Simulation summary

Within r2SCAN shifted to the HSE06 gap, copper scandium oxide (Cu2Sc2O5) [Pna2_1] is found to have a refractive index at 589 nm for light polarized along a of 2.17, a n (E ∥ b, λ = 589 nm) of 2.08 and a RI at 589 nm (along c) of 2.15.
cobalt iridium antimonide (Co2IrSb6) [P-31m] was studied in r²SCAN, where its reflectivity (450 nm) equals 60 %, its reflectivity (550 nm) equals 55 %, its reflectivity (633 nm) equals 50 % and its reflectivity (650 nm) equals 49 %.
lanthanum gallium telluride (La5GaTe4) [I4/m] was studied in r2SCAN+rVV10, where its D(E_F) equals 0.44 per eV per atom.
Within r²SCAN, calcium palladium silicide (Ca2PdSi2) [C2/m] is found to have a PDOS(E_F) of calcium 3d orbitals per eV per atom of Ca of 0.29, a PDOS(E_F) of palladium 4d orbitals per eV per atom of Pd of 0.24 and a PDOS(E_F) of silicon 3p orbitals per eV per atom of Si of 0.48.
Within r²SCAN, RePO5 [C2/c] is found to have a rhenium 5d occupation number per atom of 4.4, a centroid of the occupied Re 5d PDOS (E_VBM = 0) of -5.57 eV, a phosphorus 3p occupation number per atom of 1.0, a centroid of the occupied P 3p PDOS (E_VBM = 0) of -8.24 eV, an oxygen 2p occupation number per atom of 4.8 and a centroid of the occupied O 2p PDOS (E_VBM = 0) of -6.09 eV.
Within r²SCAN, Sc3InSe [P21/m] is found to have a net magnetization of 0.0 μ_B/atom.
BaSr3Ag2 [C2/m] was studied in r²SCAN, where its shear modulus of elasticity equals 9.1 GPa, its elastic modulus (E) equals 23.3 GPa, its Poisson coefficient equals 0.28, its mass per unit volume equals 4.03 g/cm^3, its bulk modulus (K) equals 17.1 GPa and its A^U equals 0.29.
Cs2Li14Pb3O14 [Immm] was studied in r²SCAN, where its bulk modulus B equals 81 GPa.
Within r²SCAN, ZrTa5 [Cmmm] is found to have a minimum Ta–Ta interatomic distance of 2.76 Å and a Zr–Ta nearest-neighbor distance of 2.90 Å.
Zn3PI2Br [Pm] was studied in r2SCAN+rVV10, where its energy separation between the two highest valence bands equals 0.18 eV.
copper manganese oxide (Cu2Mn3O8) [C2/m] was studied in r2SCAN+U, where its pressure derivative of the band gap equals 0.0 meV/GPa, its theoretical derivative of the band gap with respect to ln V equals 0.01 eV, its theoretical dE_g^dir/d ln V equals 0.47 eV, its volume dependence of the magnetic moment, ∂ln m/∂ln V equals 0.48 and its bulk modulus (K) equals 154 GPa.
barium iron silicide (BaFe2Si2) [I4/mmm] was studied in r²SCAN, where its theoretical band-gap energy equals 0.0 eV.
Within r²SCAN, the 189Os Mössbauer parameters of intermetallic Zr6Os7Al16 [Fm-3m] is found to have a ⟨δ⟩ relative to a ¹⁸⁹Ir Mössbauer source of -0.49 mm/s.
La3YGe2C [Immm] was studied in r²SCAN, where its bulk modulus B equals 64 GPa.
Within r²SCAN, zirconium chromium silicide (Zr2CrSi2) [C2/m] is found to have a zirconium 4d occupation number per atom of 3.1, an occupied Zr 4d band centre relative to E_F of -2.13 eV, a chromium 3d occupation number per atom of 5.1, an occupied Cr 3d band centre relative to E_F of -2.11 eV, a silicon 3p occupation number per atom of 3.0 and an occupied Si 3p band centre relative to E_F of -3.35 eV.
Within r²SCAN, mercury indium iodide (Hg5InI) [Imm2] is found to have an electronic density of states N(E_F) with SO coupling of 0.13 per eV per atom.